Computed values

Formula & Symmetry & System & Functional & Remark & Result \\
\hline
amorphous InGaZnO4 (cooled at 3 K/ps) & - & 24 Ga atoms, defect-free, quenched sample 7 & HSE06 on r²SCAN geometries & such values missed their lab check; a learned potential made the glass & average magnitude of the ⁷¹Ga quadrupole coupling constant C_Q over all Ga atoms 16.5 MHz; ⟨abs(C_Q)⟩ of ⁷¹Ga over the 17 sites with 4 Ga–O bonds each 16.7 MHz; ⟨abs(C_Q)⟩ of ⁷¹Ga over the 7 sites with 5 Ga–O bonds each 16.0 MHz \\
theta-Al$_2$O$_3$ (-201) slab model (space group C2/m, 8 cation layers, no substrate) & - & Miller indices referred to a 11.8 × 2.9 × 5.6 Å cell, clean surface & r²SCAN+rVV10 & not checked against measurements; the k-mesh can miss a band edge & average ionization potential of the two surfaces 7.93 eV; mean of the top- and bottom-surface EAs 2.84 eV; computed electronic band gap (counting any surface states) 5.10 eV \\
fluorinated monoclinic HfO$_2$(-111) surface (18.3 F/nm²) & - & surface Hf atom (bonded to 4 F and 4 O; 2.3 Å below the adsorbate-free surface's top heavy atom) beside intact adsorbed iPrOH, at a coverage of 0.76/nm² & PBEsol ΔSCF on r²SCAN+rVV10 geometries & its lab check passed, but had no case like this; the surface is metastable, as it has a lower form; its calibration, in a metal, may not carry over; a bond of the surface opens; less sure for a transition metal in a compound & E$_B$(Hf 4f7/2) (adsorbate-free surface E$_{vac}$ = 0, calibrated to one experimental line) 24.29 eV \\
bare Mo(110) & - & reaction MoO2Cl2 → MoOCl2* + O* at a full inhibitor layer of butylamine (bound by BuNH2 → C4H10N* + ½ H2; 5.9 per nm²), less one molecule per cell,, 1.54 nm² cell, gas at 10 Pa & transition-state theory on rev-vdW-DF2//r²SCAN+rVV10 & not checked against measurements; from a constrained structure, not a true saddle; other bonds change too; the top may be a constrained point on the way into the layer; with estimated vibrations & common logarithm of the rate coefficient for the reverse process (per second) at 400 °C -11.5 \\
β-Si3N4(0001) with 6.0 NH2 and 6.0 NH per nm² & - & etch step (*N)SiF3 + PF5(g) → *N(PF4) + SiF4(g) (PF5 breaking the last Si-N back bond; once the site has reacted with 2 HF; the site also has a dative bond), 1.50 nm² cell & RPBE//r²SCAN+rVV10 & not checked against measurements; the reference surface relaxed to a lower form & adsorption energy of the reactant in the initial state, negative when bound 0.25 eV \\
substitutional Mo on Ti sites at the (011) twin boundary of C54-TiSi$_2$ & - & substituting on the most compressed Ti site, one solute atom per 1.13 nm², with a the shortest axis and c the longest & DFT (r2SCAN) & not checked against measurements & E$_{seg}$ relative to a substitutional site in bulk TiSi$_2$ (negative if bound) 0.06 eV \\
isolated system of two neutral cobalt atoms & - & CM-frame energies, classical scattering off the repulsive wall of the lowest electronic state found & scalar-relativistic CCSD(T) & not checked against measurements & momentum-transfer cross section at 100 eV 3.05 Å²; momentum-transfer cross section at 300 eV 1.91 Å²; momentum-transfer cross section at 1000 eV 1.04 Å²; momentum-transfer cross section at 3000 eV 0.558 Å² \\
CH$_3$CNHCH(a) → CH$_3$CNHC(a) + H(a) on the Ru(0001) facet & - & - & optB88-vdW//rev-vdW-DF2 & not checked against measurements & ΔE$_{rxn}$ (species adsorbed separately) -0.12 eV \\
intermediate in the aqueous cleavage of the Si-O bond of SiF3-OSi(OH)3 (a cluster model of SiO2) by water (helped by F⁻) & - & 3 further explicit waters, etchant at 1 mol/L, associative path; at this point: adduct & ωB97M-V/SMD//B3LYP-D4 & - & Wiberg bond index of the Si–O bond to the leaving group 0.67; IAO partial charge of the central Si 2.00 e; IAO atomic charge on the departing O atom -1.03 e \\
reaction 7/2 RhSi(s) + [RhCl(PF3)2]2(g) → 7/3 Rh2P(s) + 5/6 RhP2(s) + 1/2 SiCl4(g) + 3 SiF4(g) & - & - & rev-vdW-DF2 & this method missed its lab check, putting depositions too far uphill & electronic reaction energy ΔE$_r$ -10.63 eV; thermodynamic driving force as ΔG of reaction at 200 °C, each gas at 1 bar -12.28 eV; thermodynamic driving force as ΔG of reaction at 300 °C, each gas at 1 bar -12.59 eV; thermodynamic driving force as ΔG of reaction at 400 °C, each gas at 1 bar -12.88 eV \\
gaseous Al(acac)2 & - & name: bis(acetylacetonato)aluminium & ωB97X-D3(BJ) & - & center-to-ligand d$_{min}$(Al–O) 1.719 Å; max. central atom-ligand distance d(Al-O) 1.803 Å; minimum bond angle θ(O–Al–O) 96 degrees; ∠(O–Al–O)_max 113 degrees \\
HfS$_2$ on H-MoTe$_2$ (antiparallel heterobilayer, AbA BaC stacking) & - & registry given bottom first, anions in caps, strained to a shared lattice constant a & DFT (LDA) & not checked against measurements; rough, as the gap is nearly or fully closed & spacing of the atomic planes bounding the van der Waals gap 3.126 Å; potential step (top vacuum minus bottom vacuum) -338.9 mV; rigid-layer shear (C) mode frequency 12.8 cm^-1; rigid-layer LBM frequency 29.9 cm^-1 \\
fluorinated wurtzite ZnO (10-10) surface with an F coverage of 11.9 nm⁻² & - & reaction Zn* + 2 F* + 2 Ga(NMe2)3(g) → Zn vacancy + Zn(NMe2)2(g) + 2 GaF(NMe2)2(g) at a top Zn atom (originally bonded to 4 F and 1 O), 1.34 nm² supercell & r²SCAN+rVV10 & this method missed its lab check on which materials etch; the last uptake includes an O atom's return to its site; the surface is metastable, as it has a lower form & net reaction energy per atom removed 2.53 eV \\
monoclinic ordered Hf$_{0.5}$Zr$_{0.5}$O$_2$ & Pc, No. 7 & point defect $\mathrm{V_{Zr}}$, polar orthorhombic phase, Hf and Zr in alternate (001) planes, charge -1, spin 1/2, about C1 symmetry, nucleus: O with 1 O at 1.32 Å, 1 Zr at 2.29 Å and 1 Hf at 2.38 Å, 1.32 Å from the atom with the most spin & r²SCAN on HSE06 geometries & the state is in doubt & ¹⁷O quadrupole coupling constant -14.3 MHz; Voronoi spin population of the atom 0.338 electrons \\
the gas-phase dissociative ionization e⁻ + PMe2(SMe) → PMe2⁺ + SMe + 2 e⁻ & - & - & CCSD(T)//ωB97X-D3(BJ) & not checked against measurements & thermodynamic threshold energy at 0 K 10.80 eV \\
amorphous oxide of Ga and Zn in the atomic ratio 2:1 & - & Zn atom (bonded to 5 O; 3.13 Å from the defect) at an O vacancy (charge +2; the missing O was bonded to 3 Ga; nearest metals Ga at 2.0 Å, Ga at 2.2 Å, Ga at 2.4 Å, Zn at 3.1 Å and Ga at 3.1 Å) & LAK on r²SCAN geometries & such values missed their lab check; a learned potential made the glass & ⁶⁷Zn NQCC (C_Q) 14.8 MHz \\
two-atom system of uncharged Kr and Lu in free space & - & lowest-energy electronic solution found, vs. two non-interacting atoms & scalar-relativistic LDA & not checked against measurements & interatomic potential energy U(r) at r = 0.35 Å 8737.1 eV; interatomic potential energy U(r) at r = 0.4 Å 5945.4 eV; interatomic potential energy U(r) at r = 0.45 Å 4185.6 eV; interatomic potential energy U(r) at r = 0.5 Å 3012.9 eV; interatomic potential energy U(r) at r = 0.6 Å 1584.0 eV; interatomic potential energy U(r) at r = 0.7 Å 882.0 eV \\
Ti$_2$GaN MAX phase & - & - & r²SCAN + Boltzmann transport with electron-phonon scattering & this method missed its lab check on Hall coefficients for a constant mean free path & ordinary Hall effect (OHE) coefficient in a weak a-axis magnetic field at 295 K (negative for electrons) -4.59 ×10⁻¹⁰ m³/C; ordinary Hall resistivity per unit field ρ$_H$/B at 295 K for weak B along c (negative for electron-like conduction) -2.08 ×10⁻¹⁰ m³/C; ordinary Hall coefficient R$_0$ in the weak-field limit at 295 K, averaged over directions (negative for electron-like carriers) -3.76 ×10⁻¹⁰ m³/C; phonon-limited Hall mobility at 295 K from direction-averaged transport coefficients 17 cm²/Vs \\
(20-21) symmetric tilt boundary about the [1-210] axis in hexagonal close-packed Os & - & - & DFT (r2SCAN) & not checked against measurements & work of separation W$_{sep}$ to relaxed, clean crystal surfaces 6.43 J/m²; work of separation of the perfect crystal along the grain boundary planes 7.70 J/m² \\
homogeneous gas reaction WO$_2$Cl$_2$ + NH$_3$ → W(NH$_2$O)(OH)Cl$_2$ (addition route) & - & - & CCSD(T)//ωB97X-D3(BJ) & not checked against measurements; strong spin-orbit coupling is left out & ΔH$_r$(T = 298 K) 311.1 kJ/mol \\
bare rutile TiO2(110) & - & ordered monolayer of the thiol C12H26S (R-SH → RS* + H*, R = dodecyl, H* on a surface anion), 5.23 molecules per nm², 2 per cell & rev-vdW-DF2 & sensitive to the slab's thickness; not every molecule is bonded to the surface; protons moved, so the layer isn't quite the equation's product & number of gauche torsions along the tails, N$_g$ 0 per cell; mean number of surface anchoring bonds 0.5 per molecule; S(molecule)–Ti(surface) bond length 2.39 Å \\
an isolated pair of neutral Li and Tl atoms & - & lowest electronic state found, spin-unrestricted & scalar-relativistic r²SCAN & - & net number of unpaired spins at a separation of 0.4 Å 2; net number of unpaired spins at a separation of 0.45 Å 2; net number of unpaired spins at a separation of 0.5 Å 2; net number of unpaired spins at a separation of 0.6 Å 2; net number of unpaired spins at a separation of 0.7 Å 2; net number of unpaired spins at a separation of 0.8 Å 2 \\
dissociation of HfCl$_3$(NH$_2$) into HfCl$_2$(NH$_2$) and Cl in the gas phase & - & - & r²SCAN-D4//ωB97X-D3(BJ) & not checked against measurements & bond strength (BDE, 0 K) 5.27 eV \\
clean W(110) surface & - & reaction Si(nPr)(OMe)3 → Si(nPr)(OMe)2* + OMe* (Si(nPr)(OMe)3 = trimethoxy(propyl)silane), surface cell area 1.13 nm² & RPBE//r²SCAN+rVV10 & r2SCAN+rVV10 missed its lab check on barriers; the adsorbed molecule has a nearly broken bond & activation barrier relative to the adsorbed state 0.07 eV \\